Simulation summary

Formula & Symmetry & Method & Result \\
\hline
Pb₃ZnHg₂Te₆ & #65 & BLYP & D(E) averaged from about 0.4 eV below to about 0.4 eV above E_F 0.354 states/eV per atom \\
FeAg₂Cu₃Sn₆ & #156 & r²SCAN & D(E) averaged from about 0.4 eV below to about 0.4 eV above E_F 0.418 states/eV per atom; spin polarisation in the vicinity of the Fermi level -16.49 %; maximum atom-resolved spin moment 2.618 Bohr magnetons \\
ordered Ta₀.₅Nb₀.₅Al₃ & #65 & GGA-PBEsol & D(E) averaged from about 0.4 eV below to about 0.4 eV above E_F 0.173 states/eV per atom; ΔE relative to the P4/mmm configuration -0.183 meV/atom \\
CrNi₂ & #69 & GGA-PBEsol & D(E) averaged from about 0.4 eV below to about 0.4 eV above E_F 1.069 states/eV per atom; maximum atom-resolved spin moment 1.254 Bohr magnetons; MAE per atom (> 0 for easy axis) -0.012 meV/atom; magnetocrystalline anisotropy constant K (K > 0 for an easy axis) -0.184 MJ/m³; orbital contribution to the magnetic moment of the most magnetic element -0.007 Bohr magnetons \\